{"compound": "bare (001) surface of monoclinic HfO2", "system": "surface Hf atom (bonded to 4 O, and to Cl of the adsorbate; 0.8 Å below the adsorbate-free surface's top heavy atom) beside reacted Cl2 (split into Cl (on Hf) and Cl (on O)), coverage = 0.95/nm2", "method": "PBEsol ΔSCF on r2SCAN+rVV10 geometries", "remark": "its lab check passed, but had no case like this; the surface is metastable, as it has a lower form; its calibration, in a metal, may not carry over; other products may be lower; less sure for a transition metal in a compound", "binding energy Eb of the hafnium 4f7/2 level with respect to the vacuum level of the surface without adsorbates (calibrated to one measured line) [eV]": 21.73}